InAlP2:Ge (P-4m2, [Ge] = 3.4×10²⁰ cm⁻³, 3.12% of Al sites) (ordered alloy, periodic dopants in charge state q = 0, undoped lattice parameters from r2SCAN, w/o SOC) was studied in TASK on r2SCAN geometries (remark: not checked against measurements), where its share of the conduction band edge on Ge equals 1.6 % and its spin splitting of the conduction band edge (minority minus majority) equals 0.015 eV. InAlP2 (P-4m2) with Ge on 6.25% of the Al sites (6.8×10²⁰ cm⁻³) (ordered alloy, periodic array of neutral dopants, at the undoped r2SCAN lattice, no spin-orbit coupling) was studied in TASK on r2SCAN geometries (remark: not checked against measurements), where its share of the conduction band edge on Ge equals 3.1 % and its spin splitting of the conduction band edge (minority minus majority) equals 0.029 eV.